With DFT-LDA, we obtain for Cr₄CN₃ in Cmmm, no. 65 an E_form of -0.44 eV atom⁻¹.